Task: estimate the PBE0-D3(BJ) on r2SCAN+rVV10 geometries result for the reaction Si-O + H2 → Si-H + H-O of one molecule with one Si-O bond in amorphous SiO2 (at one 1.63 Å bond picked as typical, with the attacked Si bonded to 4 O, and the leaving O to 2 Si at an angle of 128° to the bond) (remark: barely checked against measurements; a learned potential made the glass; probably about 0.2 eV too low, to judge by coupled cluster on molecules).
Answer: transition-state energy relative to the gas-phase molecule and pristine glass 2.50 eV and activation energy relative to the molecule's lowest-energy state next to the bond 2.66 eV

Task: estimate the DD-r2SCAN result for substitutional boron adjacent to interstitial carbon in diamond cubic Si (ground-state configuration in each charge state).
Answer: relaxation volume ΔV_rel of the -1 charge state, Fermi energy at the valence band edge -3.9 Å3, trace of the relaxation volume tensor for q = -1, EF at the CBM -1.1 Å3, minimum dE_f/dε over defect orientations for biaxial tensile strain in the (001) plane, q = -1, EF at the VBM -62 meV/%, upper bound over defect orientations of the formation energy change per unit tensile biaxial strain in the (001) plane, charge -1, Fermi level at VBM 216 meV/%, lowest slope of formation energy vs. tensile strain among defect orientations, uniaxial stress along [110], charge -1, Fermi level at the valence band maximum -29 meV/% and strain coefficient of the formation energy (tension positive) for uniaxial loading along [110] with free lateral relaxation, most positive over orientations, charge -1, Fermi level at EV 125 meV/%

Task: estimate the rev-vdW-DF2 result for inward migration of boron at the Al/Sc-terminated (111) surface of Al3Sc (1.1 B/nm², most stable surface site → most stable subsurface site within the top 2.15 Å) (remark: not checked against measurements).
Answer: overall activation energy (no ZPE) 0.63 eV, change in the energy barrier on including zero-point energy -0.04 eV and pre-exponential factor at 300 °C 1.5e+13 s⁻¹

Task: estimate the harmonic transition-state theory on r2SCAN+rVV10//rev-vdW-DF2 result for the reaction H2O* + Cl* → HCl* + OH* on Mo(111) (remark: the same calculation in rev-vdW-DF2 missed its lab check on barriers; freeing the products takes more than this barrier; a lower minimum lies just before the saddle; only an estimate, as no saddle converged; a reactant or product has no intact minimum).
Answer: log10 of the forward rate constant in s⁻¹ at 200 °C, per site at unit coverages -2.8, log10 of the forward rate constant in s⁻¹ at 300 °C, per site at unit coverages 0.1 and log10 of the forward rate constant in s⁻¹ at 400 °C, per site at unit coverages 2.1